First-principles data

When a ferroelectric o-phase (Pca21) Hf₀.₅Zr₀.₅O₂ (001) layer between two grounded Ti-terminated TiB₂ (0001) contacts (8 cation planes thick, ordered alloy, AlB2-type TiB2 strained to fit the film, abrupt single-domain model, polarization counted from cubic fluorite, polarized from bottom to top, with one O moved from the film's outermost layer into the electrode at the top interface, one per 79 Å², neutral cell) is calculated with r2SCAN+rVV10 (remark: not checked against measurements), the Bader electron transfer ΔN (defect → bottom-electrode atoms) is -0.05, the electrons transferred from defect to top-electrode atoms (Bader) is -1.51, the QTAIM charge of the moved O is -1.48 e and the moved O depth into the electrode from its first metal plane is 2.69 Å.
We ran r2SCAN+rVV10 on a RhAl/HfO₂/RhAl capacitor (polar Pca2_1 (001) film, (110) electrodes, short-circuited) (8 cation planes thick, CsCl-type RhAl strained to fit the film, abrupt single-domain model, polarization counted from cubic fluorite, polarized from bottom to top, with one O moved from the film's outermost layer into the electrode at the top interface, one per 79 Å², neutral cell) (remark: not checked against measurements; an electrode reconstructed) and found that its Bader electron transfer ΔN (defect → bottom-electrode atoms) is -0.02, its electrons transferred from defect to top-electrode atoms (Bader) is -0.56, its QTAIM charge of the moved O is -1.49 e and its moved O depth into the electrode from its first metal plane is 0.80 Å.
When a shorted FeCAP made of (001)-oriented Pca21 Hf₀.₅Zr₀.₅O₂ and Rh(110) electrodes (8 cation planes thick, ordered alloy, fcc Rh strained to fit the film, abrupt single-domain model, polarization counted from cubic fluorite, polarized from bottom to top, with one O moved from the film's outermost layer into the electrode at the bottom interface, one per 79 Å², neutral cell) is calculated with r2SCAN+rVV10 (remark: not checked against measurements; an electrode reconstructed; the defect may be spread over several sites), the Bader electron transfer ΔN (defect → bottom-electrode atoms) is 0.00.